{"compound": "gas-phase homolytic dissociation of WCl5(py) into WCl4(py) and an Cl atom", "system": "py: pyridine", "method": "B2GP-PLYP-D3(BJ)//ωB97X-D3(BJ)", "remark": "not checked against measurements", "0 K bond dissociation energy [eV]": 2.89}
{"compound": "gas-phase dissociation LaCl2(NEt2) → LaCl(NEt2) + Cl", "method": "B2GP-PLYP-D3(BJ)//ωB97X-D3(BJ)", "remark": "not checked against measurements", "0 K bond dissociation energy [eV]": 5.33}
{"compound": "the gas-phase dissociation P(NEt2)2(OH) → P(NEt2)2 + OH", "method": "PBE0-D3(BJ)//ωB97X-D3(BJ)", "remark": "not checked against measurements", "0 K bond dissociation energy [eV]": 3.96}
{"compound": "reaction Fe(CO)4(PF3)(g) → Fe(CO)4(g) + PF3(g)", "method": "B2GP-PLYP-D3(BJ)//ωB97X-D3(BJ)", "remark": "not checked against measurements; the double hybrid and the other functionals disagree; a ground state's spin is unsure; spin-contaminated", "0 K bond dissociation energy [eV]": 3.42}
{"compound": "gas-phase dissociation AsMe2(NHtBu) → AsMe(NHtBu) + CH3", "method": "CCSD(T)//ωB97X-D3(BJ)", "remark": "not checked against measurements", "0 K bond dissociation energy [eV]": 2.62}
{"compound": "gas-phase dissociation LaCl2(OEt) → LaCl(OEt) + Cl", "method": "PBE0-D3(BJ)//ωB97X-D3(BJ)", "remark": "not checked against measurements", "0 K bond dissociation energy [eV]": 5.21}
{"compound": "gas-phase dissociation InCl3(NHMe2) → InCl3 + HNMe2", "method": "CCSD(T)//ωB97X-D3(BJ)", "remark": "not checked against measurements", "0 K bond dissociation energy [eV]": 1.56}
{"compound": "gas-phase dissociation IrCp(PH3) → IrCp + PH3", "method": "CCSD(T)//ωB97X-D3(BJ)", "remark": "not checked against measurements", "0 K bond dissociation energy [eV]": 2.41}
{"compound": "reaction MgCl(NiPr2)(g) → MgCl(g) + NiPr2(g)", "method": "ωB97M-V//ωB97X-D3(BJ)", "remark": "not checked against measurements", "0 K bond dissociation energy [eV]": 3.13}
{"compound": "gas-phase dissociation PtCl2(cod) → PtCl(cod) + Cl", "system": "cod: 1,5-cyclooctadiene", "method": "B2GP-PLYP-D3(BJ)//ωB97X-D3(BJ)", "remark": "not checked against measurements", "0 K bond dissociation energy [eV]": 3.71}
{"compound": "gas-phase dissociation Zr(OMe)4(NHMe2) → Zr(OMe)4 + HNMe2", "method": "r²SCAN-D4//ωB97X-D3(BJ)", "remark": "not checked against measurements", "0 K bond dissociation energy [eV]": 0.70}
{"compound": "gas-phase dissociation NbF5(PMe3) → NbF4(PMe3) + F", "method": "ωB97M-V//ωB97X-D3(BJ)", "remark": "not checked against measurements", "0 K bond dissociation energy [eV]": 5.32}